DFT results

O at a subsurface interstitial site of Si-terminated NiSi2(111), weakest-bound O at 5.9 atoms/nm² (3/cell), most stable site at 2.58–5.16 Å depth, others still adsorbed / rev-vdW-DF2 (remark: the layer reconstructs the surface, and other reconstructions may be lower) / vibrational frequency of O in the fixed host (lowest of three modes): 189 cm⁻¹ / vibrational frequency of O in the fixed host (middle of three modes): 599 cm⁻¹ / vibrational frequency of O in the fixed host (highest of three modes): 727 cm⁻¹
one oxygen atom introduced into the amorphous TaC structure, most stable site in one supercell, with Ta atoms at 1.98, 2.12 and 2.25 Å / r2SCAN (remark: a most stable site has a host atom moved to another place, and a lower one may have been missed; a learned potential made the glass) / vibrational frequency of O in the fixed host (lowest of three modes): 279 cm⁻¹ / vibrational frequency of O in the fixed host (middle of three modes): 338 cm⁻¹ / vibrational frequency of O in the fixed host (highest of three modes): 627 cm⁻¹
transition state for diffusion of O into the Ni-terminated δ-Ni2Si(100) surface, axes b < a < c, the most weakly bound atom of an adsorbed layer of 5.7 O atoms/nm² (3 per cell), with the others left on the surface, between its most stable site up to 2.15 Å deep and that 2.15 to 4.3 Å deep / rev-vdW-DF2 (remark: a whole plane shifted sideways, so it may depend on the slab's size) / vibrational frequency of O in the fixed host (lower of two modes across the path): 453 cm⁻¹ / vibrational frequency of O in the fixed host (higher of two modes across the path): 628 cm⁻¹
O* on Al/Ni-terminated NiAl(110), O adlayer at 5.7 at./nm² (4 at./cell), energetically preferred site of the most weakly held atom, rest of the layer still on the surface / rev-vdW-DF2 (remark: metastable, as a structure with another adatom moved lies lower) / vibrational frequency of O in the fixed host (lowest of three modes): 302 cm⁻¹ / vibrational frequency of O in the fixed host (middle of three modes): 469 cm⁻¹ / vibrational frequency of O in the fixed host (highest of three modes): 636 cm⁻¹
O* on Al/Sc-terminated Al3Sc(111), O adlayer at 4.6 at./nm² (4 at./cell), energetically preferred site of the most weakly held atom, rest of the layer still on the surface / rev-vdW-DF2 / vibrational frequency of O in the fixed host (lowest of three modes): 389 cm⁻¹ / vibrational frequency of O in the fixed host (middle of three modes): 426 cm⁻¹ / vibrational frequency of O in the fixed host (highest of three modes): 476 cm⁻¹
an extra O atom in amorphous Ti35Al15N50, in one cell, at the most stable site, with nearby atoms Al 1.81, Ti 1.96, Ti 2.22, Ti 2.31 Å away / r2SCAN (remark: a learned potential made the glass) / vibrational frequency of O in the fixed host (lowest of three modes): 272 cm⁻¹ / vibrational frequency of O in the fixed host (middle of three modes): 520 cm⁻¹ / vibrational frequency of O in the fixed host (highest of three modes): 567 cm⁻¹
an extra O atom in amorphous Mo2C, in one cell, at the highest saddle of the easiest endless path, with nearby atoms Mo 2.01, Mo 2.09, Mo 2.11, Mo 2.25, C 2.29, Mo 2.48 Å away / r2SCAN (remark: a learned potential made the glass; no mode is imaginary here, as the unstable one also moves the host) / vibrational frequency of O in the fixed host (lowest of three modes): 27 cm⁻¹ / vibrational frequency of O in the fixed host (middle of three modes): 502 cm⁻¹ / vibrational frequency of O in the fixed host (highest of three modes): 616 cm⁻¹
Pd(100) with O at the transition state for inward diffusion, between the most stable absorbed states of O at depths ≤ 2.15 Å and 2.15–4.3 Å, at 1.6 atoms/nm² / rev-vdW-DF2 / vibrational frequency of O in the fixed host (lower of two modes across the path): 407 cm⁻¹ / vibrational frequency of O in the fixed host (higher of two modes across the path): 569 cm⁻¹
subsurface O interstitial at the Ru(10-15) stepped surface, 1.0 O atoms/nm², lowest-energy site 2.15–4.3 Å below the surface / rev-vdW-DF2 / vibrational frequency of O in the fixed host (lowest of three modes): 600 cm⁻¹ / vibrational frequency of O in the fixed host (middle of three modes): 600 cm⁻¹ / vibrational frequency of O in the fixed host (highest of three modes): 748 cm⁻¹
one oxygen atom introduced into the amorphous Ta75Si25 structure, in one cell, at the highest saddle of the easiest endless path, with nearby atoms Ta 1.99, Ta 2.03, Ta 2.04, Ta 2.07 Å away / r2SCAN (remark: a learned potential made the glass; no mode is imaginary here, as the unstable one also moves the host) / vibrational frequency of O in the fixed host (lowest of three modes): 215 cm⁻¹ / vibrational frequency of O in the fixed host (middle of three modes): 500 cm⁻¹ / vibrational frequency of O in the fixed host (highest of three modes): 642 cm⁻¹
Rh(100) with O at the transition state for inward diffusion, weakest-bound atom of a 10.4 atoms/nm² O adlayer (6 per supercell), between its preferred adsorption site and its preferred subsurface site in the top 2.15 Å, others still adsorbed / rev-vdW-DF2 (remark: the layer reconstructs the surface, and other reconstructions may be lower) / vibrational frequency of O in the fixed host (lower of two modes across the path): 564 cm⁻¹ / vibrational frequency of O in the fixed host (higher of two modes across the path): 680 cm⁻¹
interstitial oxygen impurity just beneath the (111) face of aluminum, 2.0 O atoms/nm², lowest-energy site 2.15–4.3 Å below the surface / rev-vdW-DF2 / vibrational frequency of O in the fixed host (lowest of three modes): 419 cm⁻¹ / vibrational frequency of O in the fixed host (middle of three modes): 423 cm⁻¹ / vibrational frequency of O in the fixed host (highest of three modes): 426 cm⁻¹